Task: estimate the r²SCAN result for neutral H_i in ordered In0.875Ga0.125Sb (#25) (32-atom cell, from the pure elements) (remark: doubtful).
Answer: defect formation enthalpy ΔHf 1.16 eV

Q: What does HSE06 give for a neutral H interstitial in La3Y5S8 (R-3m) (32-atom cell, from the pure elements) (remark: doubtful: it includes the strain energy of another functional's geometry)?
A: The defect formation enthalpy ΔHf is -0.08 eV.

Q: What does WC give for neutral Ga_P (site 2 of 2) in Ga2NP (#8) (32-atom cell, from the pure elements) (remark: doubtful: it includes the strain energy of another functional's geometry)?
A: The defect formation enthalpy ΔHf is 2.05 eV.

Q: What does r²SCAN give for neutral V_Zn (next to 2 Se and 2 Te) in ordered Hg0.25Zn0.75Se0.25Te0.75 (#38) (32-atom cell, from the pure elements)?
A: The defect formation enthalpy ΔHf is 1.98 eV.

Task: estimate the r2SCAN+SOC result for neutral V_Ga in Ir2ZnGa (#225) (32-atom cell, from the pure elements) (remark: doubtful).
Answer: defect formation enthalpy ΔHf 3.37 eV

Task: estimate the HSE06 result for neutral V_S (site 1 of 5) in ordered SnPtS3.5Te0.5 (#8) (24-atom cell, from the pure elements) (remark: doubtful: it includes the strain energy of another functional's geometry).
Answer: defect formation enthalpy ΔHf 1.38 eV

Task: estimate the HSE06 result for neutral Ca_K (site 2 of 2) in K2CaSnO4 (#10) (32-atom cell, from the pure elements) (remark: doubtful: it includes the strain energy of another functional's geometry).
Answer: defect formation enthalpy ΔHf -0.83 eV

Q: What does HSE06 give for a neutral Y-on-Mn antisite defect in cubic YMnCo4 (F-43m) (pure-element reservoirs, 24-atom supercell) (remark: doubtful: it includes the strain energy of another functional's geometry)?
A: The defect formation enthalpy ΔHf is 0.24 eV.

Task: estimate the PBEsol result for neutral V_As in Nb5B2As (#69) (32-atom cell, from the pure elements).
Answer: defect formation enthalpy ΔHf 5.33 eV

Task: estimate the HSE06 result for neutral V_Mn (4-fold site) in FeMn2S4 (#8) (28-atom cell, from the pure elements) (remark: doubtful: it includes the strain energy of another functional's geometry).
Answer: defect formation enthalpy ΔHf 1.14 eV

Task: estimate the r2SCAN+D3(BJ)-ATM result for neutral V_Ti (next to 1 Ti, 12 Zn and 3 Zr) in ordered Zr0.25Ti0.75Zn2 (#156) (36-atom cell, from the pure elements).
Answer: defect formation enthalpy ΔHf 2.42 eV

Q: What does optB88-vdW give for neutral V_Ta in ordered HfTa0.5Nb0.5C2 (#166) (32-atom cell, from the pure elements) (remark: doubtful: it includes the strain energy of another functional's geometry)?
A: The defect formation enthalpy ΔHf is 6.82 eV.

Q: What does PET-OMat-S (machine-learned potential) give for neutral V_H in NaMgIrH6 (#216) (36-atom cell, from the pure elements)?
A: The defect formation enthalpy ΔHf is 1.31 eV.

Q: What does r²SCAN give for neutral V_Si in Y2SiSe (#123) (32-atom cell, from the pure elements) (remark: doubtful: it includes the strain energy of another functional's geometry)?
A: The defect formation enthalpy ΔHf is 1.76 eV.

Q: What does r2SCAN+D3(BJ) give for neutral H_i in AlBr4 (#2) (30-atom cell, from the pure elements)?
A: The defect formation enthalpy ΔHf is 2.23 eV.

Q: What does PBEsol give for neutral B_i in ZrTa2C3 (#71) (30-atom cell, from the pure elements)?
A: The defect formation enthalpy ΔHf is 3.03 eV.

Task: estimate the r2SCAN+rVV10 result for neutral V_Al (13-fold site) in YMn2Al5 (#139) (32-atom cell, from the pure elements) (remark: doubtful: it includes the strain energy of another functional's geometry).
Answer: defect formation enthalpy ΔHf 2.41 eV

Task: estimate the MS1 result for neutral V_Ni in nickel monoselenide (#164) (36-atom cell, Ni-rich) (remark: doubtful: it includes the strain energy of another functional's geometry).
Answer: defect formation enthalpy ΔHf 0.94 eV

Q: What does PET-OMat-S (machine-learned potential) give for neutral H_i in In4GaAlAs6 (#6) (24-atom cell, from the pure elements)?
A: The defect formation enthalpy ΔHf is 0.87 eV.

Q: What does MACE-MPA-0 (machine-learned potential) give for a neutral H vacancy (6-fold site) in a sheet of LaH2Cl (72-atom cell, from the pure elements)?
A: The defect formation enthalpy ΔHf is 0.41 eV.

Q: What does PET-MAD-S 1.6 (machine-learned potential) give for neutral V_N (site 2 of 4) in ordered In0.75Al0.25N (#7) (32-atom cell, from the pure elements)?
A: The defect formation enthalpy ΔHf is 1.43 eV.

Q: What does PBEsol give for a neutral Ba vacancy (next to 2 Au and 10 Zn) in Ba2AuZn3 (Fmmm) (36-atom cell, from the pure elements)?
A: The defect formation enthalpy ΔHf is 2.66 eV.

Q: What does PBEsol give for neutral O_i in PtNb2Se6 (#12) (27-atom cell, from the pure elements) (remark: doubtful: it includes the strain energy of another functional's geometry)?
A: The defect formation enthalpy ΔHf is -0.47 eV.

Task: estimate the HSE06 result for neutral S_Sn in ordered SnPtS0.5Se3.5 (#1) (36-atom cell, from the pure elements) (remark: doubtful: it includes the strain energy of another functional's geometry).
Answer: defect formation enthalpy ΔHf 3.10 eV

Task: estimate the HSE06 result for neutral Pt_V in VRuCoPt (#47) (32-atom cell, from the pure elements) (remark: doubtful: it includes the strain energy of another functional's geometry).
Answer: defect formation enthalpy ΔHf 2.45 eV

Q: What does r²SCAN give for neutral C_i in CrNi7 (#225) (32-atom cell, Ni-rich) (remark: doubtful)?
A: The defect formation enthalpy ΔHf is 0.72 eV.

Task: estimate the r2SCAN+D3(BJ) result for neutral V_Ca (6-fold site) in Ca3Zn (#63) (24-atom cell, Ca-rich).
Answer: defect formation enthalpy ΔHf 1.56 eV

Q: What does r²SCAN give for neutral Mg_Zn (site 1 of 4) in MgHgZn4S6 (#156) (36-atom cell, from the pure elements)?
A: The defect formation enthalpy ΔHf is -1.34 eV.

Task: estimate the rev-vdW-DF2 result for neutral Ti_Zr (site 2 of 2) in ordered Hf0.4Zr0.4Ti0.2S2 (#8) (30-atom cell, from the pure elements).
Answer: defect formation enthalpy ΔHf 0.82 eV

Task: estimate the r²SCAN result for neutral V_C (next to 6 Mo) in CrMo3C2N2 (#156) (32-atom cell, from the pure elements).
Answer: defect formation enthalpy ΔHf 1.82 eV

Q: What does PBEsol give for a neutral La vacancy in LaCuOTe (P4/nmm) (32-atom cell, from the pure elements)?
A: The defect formation enthalpy ΔHf is 6.94 eV.

Q: What does r2SCAN+D3(BJ) give for neutral V_S (site 2 of 5) in Hf2Zr2TaS10 (#164) (45-atom cell, from the pure elements)?
A: The defect formation enthalpy ΔHf is 2.80 eV.